First-principles data

At the DFT-HSE06 level, Rh_Al in cubic aluminium antimonide in #216 shows a d_min(Rh–Sb), q = 0 of 2.55 Å, an off-center displacement of Rh (charge state 0) of 0.28 Å, a d_min(Rh–Sb), q = -1 of 2.56 Å, an off-center displacement of Rh (charge state -1) of 0.19 Å, a d_min(Rh–Sb), q = -2 of 2.56 Å and an off-center displacement of Rh (charge state -2) of 0.22 Å.